Computed values

| compound | space group | theory | electron effective mass [m_e] |
|---|---|---|---|
| monoclinic H2 K4 Se4 | C2/m, No. 12 | r2SCAN+rVV10 | 0.74 |
| 2H-VS2 | - | r2SCAN+rVV10 | 1.80 |
| monoclinic C12H10N2S2 | P21, No. 4 | r2SCAN+rVV10 | 12.00 |
| orthorhombic Co2 F8 Na1 Zn1 | Cmmm, No. 65 | r2SCAN+U | 23.00 |
| rhombohedral Cl12 La7 Zn1 | R-3, No. 148 | r2SCAN+rVV10 | 0.42 |
| orthorhombic Ba3 Cl1 Ga1 S4 | Pnma, No. 62 | r2SCAN+rVV10 | 0.75 |
| monoclinic K2 Pm1 Se4 Sm1 | P2/m, No. 10 | r2SCAN+rVV10 | 0.54 |
| triclinic C5H4N2O3S2 | P-1, No. 2 | r2SCAN+rVV10 | 2.20 |